{"formula": "O-vacancy defect near the interface between Al₂SiO₅ and GaN(0001)", "case": "depth 4.8 Å in a-Al₂SiO₅ from interface 2 with the N face (000-1) of GaN, site with 3 Al neighbours", "xc": "HSE06", "remark": "one site in one model", "total spin magnetic moment (q = +1) [Bohr magnetons]": 1, "shortest Al-Al distance across the vacancy in charge state +1 [Å]": 3.21, "Hirshfeld spin population of the most spin-polarized atom, Al, charge state +1 [Bohr magnetons]": 0.52}
{"formula": "glassy Ga₂O₃", "case": "Ga atom (bonded to 5 O; 4.00 Å from the defect) at an O vacancy with one H 2.1 Å away (charge -1; as H on metal; the missing O was bonded to 3 Ga; the metals nearest to the vacant site are Ga at 1.4 Å, Ga at 1.6 Å, Ga at 2.2 Å, Ga at 3.2 Å and Ga at 3.6 Å)", "xc": "r2SCAN", "remark": "not checked against measurements; a learned potential made the glass; metals trap two of the electrons; without the cell's charged background, about 0.2 eV higher per unit of positive charge; with the core hole its sign may differ", "initial-state Ga 1s core-level binding energy shift relative to the Ga average in the defect-free film [eV]": -0.54, "initial-state gallium 1s core-electron binding energy minus that of the same atom without the defect [eV]": 0.01}
{"formula": "Ni substituting for Al at the Σ3 (111)[1-10] symmetric tilt grain boundary in CsCl-type RuAl", "case": "3.24 solute atoms per nm²", "xc": "r²SCAN + Landauer transport", "remark": "this method missed its lab check on pure metals' clean boundaries; may not be converged", "excess specific resistance relative to the clean boundary [fΩ m²]": 0.5, "resistance–area product (RA) [fΩ m²]": 2.00, "mean electron reflection probability [%]": 73.5, "Landauer conductance divided by cross-sectional area [×10¹⁵ S/m²]": 0.3671}
{"formula": "gaseous Mo(CO)4(py)", "case": "name: tetracarbonyl(pyridine)molybdenum", "xc": "ωB97M-V//ωB97X-D3(BJ)", "carbon 2p content of the orbital containing the added electron in the relaxed negative ion [%]": 44, "molybdenum 4d content of the orbital containing the added electron in the relaxed negative ion [%]": 22, "oxygen 2p content of the orbital containing the added electron in the relaxed negative ion [%]": 14, "molybdenum 5s content of the orbital containing the added electron in the relaxed negative ion [%]": 5, "share of the attached electron's orbital in the relaxed anion not accounted for by the isolated atoms' occupied shells [%]": 9, "rms radius of the anion orbital holding the extra electron after geometry relaxation [Å]": 2.4}